First-principles data

Q: What does DFT (r2SCAN) give for Zr5CoSb3 (space group P63/mcm)?
A: The mass density is 7.84 g/cm3, the energy above the convex hull of competing phases is 16 meV/atom, the cohesive energy of the solid is 5.25 eV per atom and the density of states at the Fermi level is 0.53 per eV per atom.

Q: What does DFT (r2SCAN) give for hafnium niobium carbide (HfNb2C3) (space group I4/mmm, no. 139)?
A: The mass density is 9.53 g/cm3, the energy above the convex hull of competing phases is 20 meV/atom and the density of states at the Fermi level is 0.31 per eV per atom.

Q: What does r2SCAN+rVV10 give for Cd2SnGeP4 (space group I-4)?
A: The mass density is 4.73 g/cm3, the energy above the convex hull of competing phases is 4 meV/atom and the cohesive energy of the solid is 3.20 eV per atom.

Q: What does r2SCAN+U give for NaCa3MgFeSi4O14 (space group P1)?
A: The mass density is 3.02 g/cm3 and the energy above the convex hull of competing phases is 31 meV/atom.

Task: estimate the r2SCAN+rVV10 result for CrO(PO4) (space group P4/n).
Answer: mass density 3.55 g/cm3, energy above the convex hull of competing phases -18 meV/atom and cohesive energy of the solid 5.22 eV per atom

Task: estimate the DFT (r2SCAN) result for hafnium selenide (HfSe3) (space group P2_1/m, no. 11).
Answer: mass density 7.04 g/cm3, energy above the convex hull of competing phases 1 meV/atom and cohesive energy of the solid 4.67 eV per atom

In the lab, K2O (Fm-3m) shows a density of 2.32 g/cm³ (cubic, 298 K) and a cohesive energy of 189.2 kcal/mol (atomization energy per formula unit).
Q: What does DFT (r2SCAN) give for antifluorite K2O (space group Fm-3m)?
A: The mass density is 2.43 g/cm3, the energy above the convex hull of competing phases is -194 meV/atom and the cohesive energy of the solid is 2.68 eV per atom.

Task: estimate the r2SCAN+U result for HoVO3 (space group Pnma).
Answer: mass density 7.91 g/cm3

Task: estimate the DFT (r2SCAN) result for Ti3MoAl2 intermetallic (space group P-3m1, no. 164).
Answer: mass density 5.10 g/cm3, energy above the convex hull of competing phases -30 meV/atom, cohesive energy of the solid 4.90 eV per atom and density of states at the Fermi level 0.34 per eV per atom

Q: What does DFT (r2SCAN) give for LiGd2RuO6 (space group P21/c)?
A: The mass density is 7.47 g/cm3, the energy above the convex hull of competing phases is -22 meV/atom and the cohesive energy of the solid is 5.96 eV per atom.

Q: What does DFT (r2SCAN) give for Li3Pd4Cu2 intermetallic (space group P-3m1, no. 164)?
A: The mass density is 8.00 g/cm3, the energy above the convex hull of competing phases is 37 meV/atom, the cohesive energy of the solid is 3.50 eV per atom and the density of states at the Fermi level is 0.31 per eV per atom.

Task: estimate the DFT (r2SCAN) result for SmZrSn (space group P4/nmm).
Answer: mass density 7.31 g/cm3, energy above the convex hull of competing phases -9 meV/atom and density of states at the Fermi level 0.52 per eV per atom

Q: What does DFT (r2SCAN) give for potassium copper phosphide (K2CuP) (space group Cmcm, no. 63)?
A: The mass density is 2.76 g/cm3, the energy above the convex hull of competing phases is -28 meV/atom and the cohesive energy of the solid is 2.69 eV per atom.

Task: estimate the DFT (r2SCAN) result for B2 LiMg (space group Pm-3m, no. 221).
Answer: mass density 1.29 g/cm3, energy above the convex hull of competing phases -3 meV/atom, cohesive energy of the solid 1.70 eV per atom and density of states at the Fermi level 0.39 per eV per atom

Experiment gives SiSe2 (phase not stated) a density of 3.665 g/cm³.
Q: What does r2SCAN+D4 give for SiSe2 (space group P21/c)?
A: The mass density is 3.75 g/cm3 and the energy above the convex hull of competing phases is -508 meV/atom.

Q: What does r2SCANh give for terbium silver telluride (TbAgTe2) (space group P-42_1m, no. 113)?
A: The mass density is 7.22 g/cm3 and the energy above the convex hull of competing phases is -2 meV/atom.